Calculated properties

Compound, System, Method, Remark, "Solute binding energy at the most stable site relative to an interstitial site in bulk Si, negative if bound [eV]"
interstitial Cu at the Σ5 (001) twist grain boundary in diamond-cubic Si, "charge +1, GB area of 1.48 nm² per solute atom", DD-PBE0, not checked against measurements; no finite-size charge correction, -0.63